Simulation summary

a-SiO2 surface covered with fluorine at 4.1 atoms/nm², reaction SiMe3(NMe2) → SiMe3* + NMe2* (opening one of the surface's Si-O bonds; SiMe3(NMe2) = (dimethylamino)trimethylsilane), surface cell area 1.45 nm² by r2SCAN+rVV10 (remark: this method missed its lab check on barriers; an unconfirmed saddle; one patch of a glass that a learned potential made; the slab has a lower form) => surface reaction barrier starting from the adsorbed state 1.01 eV, ΔETS (vs. separated reactants) 0.35 eV
H-terminated Si(111), reaction Si2H6(g) + H* → Si2H5* + H2(g) (exchange with a surface group; the molecule's Si atom gives one of its own H atoms to the leaving group, and takes the surface's) at a surface Si atom, cell area 1.15 nm² by r2SCAN+rVV10 (remark: not checked against measurements) => E_act (adsorbed reactants → TS) 2.14 eV, transition state energy ETS referenced to the non-interacting reactants 1.94 eV, transition-state energy relative to the adsorbed products 2.27 eV, overall barrier Eb (biggest climb from any state to a downstream state, up to and including desorption) 2.14 eV
Si(001)-(2×1):H with a single Ge atom directly beneath the reaction site, reaction PH3(g) + H* → PH2* + H2(g) (exchange with a surface group; the two bonds swap partners) at a surface Si atom, 2.36 nm² supercell by rev-vdW-DF2//r2SCAN+rVV10 (remark: not checked against measurements) => barrier height referenced to the adsorbed state 2.02 eV, relative energy of the transition state (zero = separated reactants) 1.81 eV, barrier for the back reaction of the adsorbed products 2.16 eV, max(Ej − Ei) over all states i and later states j of the reaction path, including the desorbed state 2.02 eV
a-Si2N2O with mixed termination (1.7 NH2 + 3.4 OH + 3.4 NH per nm²), reaction SiCl4 → SiCl3* + Cl*, surface cell area 1.18 nm² by r2SCAN+rVV10 (remark: this method missed its lab check on barriers; its edge-sharing tetrahedra may be unusually reactive; one patch of a glass that a learned potential made; the slab has a lower form) => surface reaction barrier starting from the adsorbed state 0.63 eV, ΔETS (vs. separated reactants) 0.18 eV
bare GaN(10-10) slab, etch step (*Cl)2(*N)GaCl → the surface without it + GaCl3(g) (GaCl3 leaving; once the site has reacted with 3 Cl2), cell area 0.99 nm² by r2SCAN+rVV10 (remark: not checked against measurements; it's only for a move to another site; the saddle may be that of another motion) => reaction barrier height 0.79 eV, energy barrier for the reverse reaction, starting from an intermediate 1.82 eV, max(E_later − E_earlier) over all pairs of states on the reaction pathway, desorption included 3.09 eV
fluorinated monoclinic HfO2(001), with 7.6 bridging F per nm², etch step HF(g) → F (on 1 Hf) + H (on 1 O) (HF splitting its H-F bond, starting over Hf and O), 1.06 nm² supercell by r2SCAN+rVV10 (remark: not checked against measurements; no saddle was found; the surface is metastable, as it has a lower form) => barrier height measured from the initial state of the reaction path 0.00 eV
otherwise H-covered 4H-SiC(000-1), reaction N2(g) → N2* (addition to dangling bonds; one N atom bonds to each site) at two neighbouring top atoms (bare C and bare C), 0.98 nm² supercell by HSE06-D3(BJ)//r2SCAN+rVV10 (remark: r2SCAN+rVV10 missed its lab check on barriers; a spin crossing wasn't calculated; its electronic state is in doubt) => barrier height referenced to the adsorbed state 0.72 eV, relative energy of the transition state (zero = separated reactants) 0.57 eV, reverse reaction barrier measured from an intermediate 0.75 eV, overall barrier height, largest energy difference between any state and a later, higher one 0.72 eV
bare Ru(0001), reaction C2H5S* → C2H5* + S* at a full inhibitor layer of ethanethiol (bound by EtSH → C2H5S* + ½ H2; 6.3 per nm²), 1.57 nm² cell by r2SCAN+rVV10 (remark: this method missed its lab check on layers' densities and losses) => barrier height 0.85 eV
amorphous Al2O3 with 7.2 OH/nm², reaction O-H* + BuCCH → O-(BuCCH·H)* (BuCCH = 1-hexyne), surface cell area 1.11 nm² by HSE06-D3(BJ)//r2SCAN+rVV10 (remark: r2SCAN+rVV10 missed its lab check on barriers; includes a surface proton's move; one patch of a glass that a learned potential made; other bonds change too; the slab has a lower form) => surface reaction barrier starting from the adsorbed state 1.55 eV
hydroxylated monoclinic ZrO2(-111), with 2.3 terminal OH, 2.3 bridging OH and 2.3 H2O per nm², reaction O-H* + Hf(NEtMe)4 → O-Hf(NEtMe)3* + HNEtMe (first ligand exchange), 1.33 nm² supercell by ωB97M-V//r2SCAN+rVV10 (remark: r2SCAN+rVV10 missed its lab check on barriers; a higher saddle may lie on the way; the saddle covers only a later part of the step) => forward barrier from the beginning of the reaction path 0.16 eV, relative energy of the transition state (zero = separated reactants) -1.74 eV, barrier for the back reaction of the adsorbed products 0.81 eV, max(Ej − Ei) over all states i and later states j of the reaction path, including the desorbed state 0.64 eV
bromine-covered germanium (001) 2×1 surface, reaction H2(g) + Br* → H* + HBr(g) (exchange with a surface group; the two bonds swap partners) at a surface Ge atom, 2.56 nm² supercell by ωB97M-V//r2SCAN+rVV10 with a CCSD(T) cluster correction (remark: not checked against measurements) => barrier height referenced to the adsorbed state 1.99 eV, relative energy of the transition state (zero = separated reactants) 1.94 eV, barrier for the back reaction of the adsorbed products 1.49 eV
α-AlF3(01-12) at its fivefold-coordinated site, ligand transfer F* + BCl3 → Cl* + BFCl2, which hands Cl to a top Al atom (originally bonded to 5 F), 1.92 nm² supercell by rev-vdW-DF2//r2SCAN+rVV10 (remark: r2SCAN+rVV10 missed its lab check on barriers; a lower path may exist; the saddle may be that of another motion) => E(TS) − E(adsorbed state) 0.46 eV, apparent activation barrier relative to the separated reactants -0.35 eV, ETS − E_products(ads) -0.01 eV
bare α-MoO3(010), ligand transfer O* + NbCl5 → O-NbCl4* + Cl*, which hands Cl to a top Mo atom (originally bonded to 6 O), 1.29 nm² cell by rev-vdW-DF2//r2SCAN+rVV10 (remark: not checked against measurements; no saddle was found; the slab may be too thin) => E(TS) − E(adsorbed state) 1.21 eV, maximum energy climb along the reaction path, from any state to a later one 1.21 eV
a-Si3N4 slab terminated by NH2 (4.3 nm⁻²) and NH (4.3 nm⁻²), reaction [CHO2]* + Ru(EtCp)2 → EtCp* + [CHO2]Ru(EtCp) (Ru(EtCp)2 = bis(ethylcyclopentadienyl)ruthenium) at a full inhibitor layer of HCOOH (bound by HCOOH + NH2* → CHO2* + NH3; 4.3 per nm²), less one molecule per cell,, surface cell area 1.16 nm² by r2SCAN+rVV10 (remark: not checked against measurements; a higher saddle may lie on the way; crowded by its periodic images; from a constrained structure, not a true saddle; its edge-sharing tetrahedra may be unusually reactive; one patch of a glass that a learned potential made; the slab has a lower form) => surface reaction barrier starting from the adsorbed state 4.28 eV